- (010)-oriented orthorhombic HfAu$_{5}$ surface (Cmmm), 6.0 Å thin film: vdW-DF-C09 (remark: doubtful: it includes the strain energy of another functional's geometry) surface formation energy 1.6 J/m^2
- LaZnAsN (P63mc), (11-20) surface, 4.0 Å film: DFT-LDA (remark: doubtful: it includes the strain energy of another functional's geometry) surface formation energy 0.9 J/m^2
- BaSnO3 (C2/c), (010) surface, 10.4 Å film: mBEEF (remark: doubtful: it includes the strain energy of another functional's geometry) surface formation energy 0.9 J/m^2
- (110)-oriented cubic Ba$_{2}$CaRuO$_{6}$ surface (Fm$\bar{3}$m), 8.8 Å thin film: MACE-MPA-0 (machine-learned potential) (remark: not the ground state) surface formation energy 0.9 J/m^2